Computed values

Crystal & Symmetry & Case & Theory & Remark & Result \\
\hline
CaAl$_{2}$O$_{4}$ & P2$_{1}$/m, monoclinic & Rh-for-Ca substitution, 1 in 4 & AM05 & - & M$_{tot}$ per cell 3 Bohr magnetons; largest single-site spin moment (m$_{max}$) 2.237 Bohr magnetons \\
ZrNi$_{2}$Al$_{5}$ & I4/mmm, tetragonal & Hf-for-Zr substitution, 1 in 5 & GGA-PBEsol & - & substitutional energy 0.38 eV \\
(100)-oriented V$_{7}$Sn surface & I4/mmm, tetragonal & 4.3 Å film & r²SCAN & - & DOS within ~0.2 eV of E$_{F}$ 1.051 states/eV per atom \\
Ga$_{3}$Al$_{3}$P$_{2}$As$_{4}$ & Pmm2, orthorhombic & Si-for-Ga substitution (next to 3 As and 1 P), 1 in 6 & r²SCAN & - & cell parameter a 3.967 Å; length of lattice vector b 11.92 Å; c-axis lattice parameter 5.541 Å; ⟨d⟩ from the doped site to its 4 NNs 2.368 Å; volume change per atom -0.609 % \\
W$_{3}$Mo$_{2}$Ge$_{2}$Si$_{8}$ & C2/m, monoclinic & - & GGA-PBEsol & - & ΔH$_{f}$ -0.41 eV/atom \\
(001)-oriented RbInPo surface & Cmcm, orthorhombic & 8.3 Å film & r²SCAN & - & conduction band minimum below the vacuum level 2.69 eV \\
(010)-oriented Sc$_{6}$Te$_{3}$SeS$_{2}$ surface & C2/m, monoclinic & 17.4 Å film & HSE12s & doubtful: it includes the strain energy of another functional's geometry & E$_{surf}$ 1.01 J/m² \\
Co10NiPtAl4 & Imm2 & - & PBEsol+DMFT & - & max. long-lived d moment (PM state) 0.592 Bohr magnetons; largest equal-time local magnetic moment of any d shell 1.524 Bohr magnetons; quasiparticle mass enhancement 1.896 \\